First-principles data

Q: What does r²SCAN give for Re on Zr's site in ZrN (Fm-3m) (remark: not checked against measurements)?
A: The solution energy of Re relative to bulk Re and bulk Zr is 4.99 eV.